Simulation summary

SrBa$_4$O$_5$ [I4/m], sheared by +3.38% between the [110] and [001] axes / PBEsol / strain energy 2.595 meV/atom / shear stress σ$_s$ 1.239 GPa
MgZn5S4Se2 [P3m1], +2% biaxial strain in the (0001) plane, other dimensions held / MACE-MPA-0 (machine-learned potential) / strain energy 7.458 meV/atom / mean in-plane stress (negative in compression) 2.598 GPa
In$_2$Cd$_2$Zn$_3$S$_8$ [F222], under biaxial strain of -3.6% in the (001) plane / r2SCAN+SOC / strain energy 14.08 meV/atom / mean in-plane stress (negative in compression) -2.831 GPa
h-boron nitride, sheared by +3% between the [1-100] and [0001] axes / vdW-DF3-opt2 / strain energy 0.146 meV/atom / shear stress σ$_s$ 0.174 GPa